{"formula": "first intermediate in the aqueous cleavage of the Si-Ge bond of SiF3-GeH3 (a cluster model of SiGe) by F⁻", "case": "3 further explicit waters, etchant at 1 mol/L, associative path; at this point: adduct", "xc": "ωB97M-V/SMD//B3LYP-D4", "WBI of the Si–Ge bond to the leaving group": 0.88, "IAO charge on the central Si atom [e]": 1.72, "intrinsic atomic orbital (IAO) charge of the departing germanium [e]": 0.10}
{"formula": "RhCl* + * → Rh* + Cl* on Rh(111), with * a surface site", "xc": "harmonic transition-state theory on RPBE//rev-vdW-DF2", "log10 of the forward rate constant in s⁻¹ at 200 °C": 9.2, "log10 of the forward rate constant in s⁻¹ at 300 °C": 9.7, "log10 of the forward rate constant in s⁻¹ at 400 °C": 10.2, "log10 of the backward rate constant in site⁻¹ s⁻¹ at 300 °C and unit coverages": 10.7}
{"formula": "carbon incorporated interstitially at the coincidence phase boundary between (111)-oriented CoSi₂ and (111)-oriented cubic (3C) SiC with each terminated by Si", "case": "solute coverage 1 atom per 1.10 nm², 9:13 coincidence cell, 13.9° rotation, SiC strained 1.5% and 1.5%", "xc": "DFT (r2SCAN)", "remark": "this method missed its lab check; an idealized interface, with no sites tried inside the SiC; includes a transfer of charge that parted faces wouldn't have", "Rice-Wang embrittlement energy per solute atom, signed negative for embrittlers and positive for cohesion enhancers, solute ending up on the SiC fracture surface [eV]": 0.33, "change in interfacial work of separation ΔW_sep per area, solute on the SiC side after fracture [J/m2]": 0.05}
{"formula": "non-crystalline Si₃N₄ with 4.3 surface NH₂ and 4.3 surface NH per square nanometer", "case": "reaction Ru(tmm)(CO)3 → Ru(tmm)(CO)2* + CO (Ru(tmm)(CO)3 = tricarbonyl(trimethylenemethane)ruthenium) at a full inhibitor layer of 2,2,6,6-tetramethyl-3,5-heptanedione (enol) (bound by Hthd + NH2* → C11H19O2* + NH3; 1.7 per nm²), less one molecule per cell,, A = 1.16 nm² per cell", "xc": "r²SCAN+rVV10", "remark": "one patch of a glass that a learned potential made; the reference layer relaxed to a lower form; the slab has a lower form", "TS bond length of the reacting Ru–N pair [Å]": 2.89, "TS bond length of the reacting Ru–C pair [Å]": 2.90}
{"formula": "one H substituting for O in amorphous In-Sn-Zn oxide (In:Sn:Zn = 3:1:2)", "case": "charge 0, H coordinated by 2 In (1.98 Å, 2.00 Å), nearest-neighbour O of H at 2.70 Å", "xc": "DFT (r2SCAN)", "remark": "a learned potential made the glass", "QB(H) [e]": -0.51}
{"formula": "the gas-phase reaction Al(CH3CH(CH3)O)(CH3)2 → Al(CH3)3 + CH3CHO", "xc": "CCSD(T)//PBE0-D3(BJ)", "remark": "not checked against measurements", "molar enthalpy of reaction at 298 K [kJ mol⁻¹]": 182.4}
{"formula": "amorphous SiO2 with 4.1 OH per nm²", "case": "reaction O-[C5H13O2Si]* + MoO2Cl2 → O-MoOCl2(O[C5H13O2Si])* at a full inhibitor layer of trimethoxy(propyl)silane (bound by Si(nPr)(OMe)3 + H* → SiC5H13O2* + CH4O; 2.8 per nm²), 1.45 nm² cell", "xc": "optB88-vdW//r²SCAN+rVV10", "remark": "not checked against measurements; one patch of a glass that a learned potential made; the slab has a lower form", "TS energy relative to separated reactants [eV]": 0.75, "activation energy from the adsorbed state [eV]": 1.25, "energy of the adsorbed products relative to the separated reactants [eV]": -0.30}
{"formula": "the aqueous cleavage of the Si-Si bond of SiH2(OH)-SiH(SiH3)2 (a cluster model of silicon) by F⁻", "case": "3 further explicit waters, etchant at 1 mol/L, associative path", "xc": "ωB97M-V/C-PCM//B3LYP-D4", "remark": "this method missed its lab check", "overall free-energy barrier ΔG‡ (25 °C, largest climb from the reactants or any earlier minimum) [kJ mol⁻¹]": 35.8, "log10 of the pseudo-first-order Eyring rate constant per bond in s⁻¹ at 25 °C and 1 mol/L etchant": 6.5}
{"formula": "gas-phase reaction Ti2Br8 → 2 TiBr4", "xc": "r²SCAN+rVV10//PBE0-D3(BJ)", "remark": "not checked against measurements", "dissociation enthalpy (T = 298 K) [kJ mol⁻¹]": 10.6}
{"formula": "isolated neutral Ni–Zr atom pair", "case": "lowest-energy spin-unrestricted solution found", "xc": "scalar-relativistic Hartree-Fock", "remark": "unlike r2SCAN's", "net number of unpaired electrons at 0.5 Å": 2, "net number of unpaired electrons at 1.3 Å": 0.00, "net number of unpaired electrons at 1.8 Å": 0.00}
{"formula": "bixbyite diindium trioxide", "case": "indium vacancy (VIn), In site, CN = 6 (O), d_avg = 2.19 Å, M = 2 μB (q = +1), 1 μB (q = 0)", "xc": "DFT (r2SCAN)", "remark": "the same atoms are lower as another defect; the host also self-traps holes; such barriers missed their lab check, and real ones can be far lower", "classical barrier for hole capture at charge state 0 (configuration-coordinate diagram) [eV]": 0.01, "Marcus barrier height for hole trapping at the defect with charge 0 [eV]": 0.01}
{"formula": "gaseous CrO", "case": "name: chromium monoxide", "xc": "B2GP-PLYP-D3(BJ)//ωB97X-D3(BJ)", "remark": "not checked against measurements; spin-contaminated; a ground state's spin is unsure", "EA_adiab [eV]": 1.48}
{"formula": "8-formula-unit SrTiO₃ perovskite supercell with 2 Y substituted for Sr and 2 Al for Ti", "case": "SG P1, 1 SQS cell, unstressed, pc axes a ≤ b ≤ c", "xc": "PBEsol on r²SCAN+rVV10 geometries", "remark": "this method missed its lab check", "optical relative permittivity parallel to a": 5.65, "high-frequency dielectric constant along b": 5.59, "high-frequency relative permittivity parallel to the c axis": 5.59}
{"formula": "cubic strontium titanium trioxide", "case": "chromium dopant on a titanium site (CrTi)", "xc": "hybrid DFT (HSE06)", "remark": "this method missed its lab check on levels", "full width at half maximum of the emission band at 300 K for electron capture at charge 0 [eV]": 0.73}
{"formula": "surface reaction HBr(ads) → Br(ads) + H(ads) on Al-terminated Al₃Ti(110)", "xc": "r²SCAN+rVV10//rev-vdW-DF2", "remark": "the same calculation in rev-vdW-DF2 missed its lab check", "transition-state energy relative to the adsorbed reactant [eV]": 0.08, "transition-state level on the energy profile, with the gas-phase reactant as zero [eV]": -0.19}
{"formula": "the aqueous equilibrium C6H10N3O2⁺ ⇌ C6H9N3O2 + H⁺", "case": "ligand, in any protonation state: L-histidinate", "xc": "DLPNO-CCSD(T)/CBS//B3LYP-D4 plus ωB97M-V/SMD solvation with no outer waters and a literature proton hydration energy", "remark": "the same calculation in ωB97M-V/SMD missed its lab check; the method's mean absolute error on like measurements is 3.2 log units", "ionisation constant pKa at 25 °C": 5.4}
{"formula": "isolated neutral He–Ir atom pair", "case": "lowest electronic state found, classical scattering, repulsive part of the potential, vs. center-of-mass energy", "xc": "scalar-relativistic MP2", "remark": "not checked against measurements; less sure, as one determinant describes the pair poorly", "momentum-transfer cross section at 100 eV [Å²]": 1.66, "momentum-transfer cross section at 300 eV [Å²]": 0.902, "momentum-transfer cross section at 1000 eV [Å²]": 0.397, "momentum-transfer cross section at 3000 eV [Å²]": 0.160}
{"formula": "gas-phase dissociative ionization e⁻ + SbH2(OMe) → SbH2 + OCH3⁺ (rearranged) + 2 e⁻", "xc": "B2GP-PLYP-D3(BJ)//ωB97X-D3(BJ)", "remark": "not checked against measurements", "0 K thermochemical threshold energy [eV]": 9.91}
{"formula": "one Ag atom on a free-standing trigonal-prismatic (1H) MoSe₂ monolayer with two adjacent Se top-bottom pairs missing", "xc": "HSE06+rVV10 on r²SCAN+rVV10 geometries", "remark": "not checked against measurements; leaving the opening costs more", "penetration barrier through the sheet from the landing site [eV]": 0.76, "through-plane migration barrier across the sheet from the deepest site [eV]": 0.98}
{"formula": "Si interstitial in a-WSi₂", "case": "initial guess: largest voids, structure relaxed, mean across sites", "xc": "DFT (r2SCAN)", "remark": "this method missed its lab check; a learned potential made the glass; single hops understate the barrier to diffusion", "Em of the easiest single hop [eV]": 0.79, "saddle-point energy of the lowest-barrier hop relative to bulk Si [eV]": 1.32}
{"formula": "a-InGaZnO (In:Ga:Zn = 1:2:1)", "case": "O atom (neighbours Ga at 1.85 Å (which has 4 O), Ga at 1.96 Å (4 O), In at 2.11 Å (6 O); 3.69 Å from the defect) at interstitial H (charge -1; as H on metal; nearest metals Zn at 1.6 Å, Ga at 1.8 Å, In at 3.1 Å, Ga at 3.2 Å and Ga at 3.2 Å)", "xc": "LAK ΔSCF on r²SCAN geometries", "remark": "not checked against measurements; a learned potential made the glass; usually not the lowest form at this charge; without the cell's charged background, about 0.2 eV higher per unit of positive charge", "core-electron binding energy shift ΔCEBE of O 1s from the O mean in the defect-free film [eV]": -0.74}
{"formula": "4H-carborundum", "case": "boron–boron complex (BC–BSi), polytype: 4H, defect charge: -1, total spin: 1/2, Si site: hexagonal, C site: quasi-cubic, approx. defect point group: Cs", "xc": "r²SCAN on HSE06 geometries", "total net spin on boron atoms [electrons]": 0.57, "total net spin on carbon atoms [electrons]": 0.31, "total net spin on silicon atoms [electrons]": 0.11}
{"formula": "InP(110) slab with 8.2 HF per nm² adsorbed on its originally bare surface", "case": "removal of one surface atom as InF3(g), surface area of 1.47 nm² per cell", "xc": "RPBE//r²SCAN+rVV10", "remark": "not checked against measurements; a rebuilt layer, which a real surface needn't reach; an upper bound", "E_rem, lowest value among the sites found, any ligands sourced from the surface [eV]": 2.22}
{"formula": "amorphous In-Ga-Zn oxide (In:Ga:Zn = 1:3:6)", "case": "O atom (neighbours Ga at 1.90 Å (which has 3 O), Ga at 1.91 Å (4 O), Zn at 2.03 Å (4 O), Zn at 2.36 Å (4 O); 2.59 Å from the defect) at an O vacancy (charge +1; the missing O was bonded to 2 Ga and 1 Zn; nearest metals Ga at 1.7 Å, Ga at 1.7 Å, Zn at 2.0 Å, Zn at 3.1 Å and Zn at 3.5 Å)", "xc": "HSE06 on r²SCAN geometries", "remark": "a learned potential made the glass; this form is never the stable one in HSE06", "integrated s spin density within the atom's PAW sphere [electrons]": 0.010, "on-site p spin magnetisation within the PAW radius [electrons]": 0.039}
{"formula": "α-gallium mononitride", "case": "antimony dopant on a gallium site (SbGa), total magnetic moment 1 μB for q = +1 and 0 μB for q = 0", "xc": "hybrid DFT (HSE06)", "(+/0) charge transition level above the VBM [eV]": 2.74, "(+/0) charge transition level below the CBM [eV]": 0.48}
{"formula": "a shorted capacitor of tetragonal (P4mm) PbTiO3 (001) between V(001) electrodes", "case": "17 cation planes thick, ending in PbO, bcc V strained to fit the film, abrupt single-domain model", "xc": "r²SCAN+rVV10", "remark": "not checked against measurements; the electrode is strained by up to 7.9%; carriers spilled into the film in r2SCAN+rVV10, so barriers and fields reflect a pinned band edge, not the interface", "out-of-plane zero-field polarization of the structure at the film center [μC/cm²]": 95.8, "electric displacement D at the film center [μC/cm²]": 96.0}
{"formula": "gaseous FeI(CO)2", "case": "name: dicarbonyliodoiron", "xc": "binary-encounter-Bethe (BEB) theory on Hartree-Fock orbitals with an ωB97M-V threshold", "remark": "not checked against measurements; Hartree-Fock's electronic state may differ from DFT's", "maximum total electron ionization cross section σ_max [Å²]": 12.9, "energy of the electron-impact ionisation cross-section maximum [eV]": 74}
{"formula": "O_i in an a-HfO₂ stack with TiN(001) electrodes on both sides", "case": "9.0 Å from the electrode's outer plane at interface 1, in the amorphous HfO₂, 8.6×10¹³ per cm²", "xc": "DFT (r2SCAN)", "remark": "one site in one model; includes a wider rearrangement of the stack; a lone defect's would differ; only one void was searched; not checked against measurements", "formation energy with EF at the electrode Fermi level, relative to O₂ molecules [eV]": -3.93}
{"formula": "Al₃O₃N in the amorphous state", "case": "reaction Al-O + H2O → Al-OH + H-O of one molecule with one Al-O bond, at one 1.74 Å bond picked for a low transition state, with the attacked Al bonded to 3 O and 1 N, and the leaving O to 3 Al at angles of 117° and 126° to the bond, in the product", "xc": "r²SCAN+rVV10", "remark": "a learned potential made the glass; other bonds change too; the attacked bond doesn't fully break", "net Bader charge of the aluminum atom under attack [e]": 2.49, "Bader effective charge of the departing O atom [e]": -1.56, "Bader charge on the O atom of the molecule [e]": -1.50, "atoms-in-molecules (AIM) net charge of the transferred hydrogen [e]": 0.66}
{"formula": "wurtzite zinc monoxide", "sg": "P6₃mc", "case": "copper–hydrogen complex (Cu_Zn–Hᵢ), charge 0, atom: O with 3 Zn at 1.94 Å and 1 Cu at 2.28 Å, 2.3 Å from the defect", "xc": "PBEsol ΔSCF on r²SCAN geometries", "remark": "such values missed their lab check", "O 1s core-electron binding energy shift (ΔCEBE) relative to the pristine lattice [eV]": -0.56}
{"formula": "Ir", "sg": "Fm-3m", "case": "free-standing 0.77 nm thick (100) film, 4 atomic layers, with 6.7 N atoms/nm² adsorbed in an ordered layer on the top face", "xc": "PBEsol on rescaled r²SCAN geometries", "remark": "this method missed its lab check on elements' work functions", "(Φ_top + Φ_bottom)/2 [eV]": 5.49}
{"formula": "gaseous MoH2F2⁻", "case": "quartet, anion of: difluorodihydridomolybdenum", "xc": "ωB97M-V//ωB97X-D3(BJ)", "remark": "a ground state's spin is unsure", "change in electronic energy from quartet to doublet [eV]": 0.06}